{"formula": "Al3In", "sg": "I4/mmm", "case": "(100) surface plane, film 6.3 angstroms in thickness", "xc": "PBE", "density of states within about 0.2 eV of the Fermi energy [states/eV per atom]": 0.463}
{"formula": "BaSrTiNbO6", "sg": "F-43m", "xc": "MACE-MPA-0 (machine-learned potential)", "formation energy [eV per atom]": -3.1}
{"formula": "Fe2CoPd", "sg": "P4/mmm", "xc": "LDA", "average volume per atom [Å³/atom]": 12}
{"formula": "Heusler TiAlRu2", "xc": "PBE", "remark": "doubtful: it includes the strain energy of another functional's geometry", "formation energy [eV per atom]": -0.7}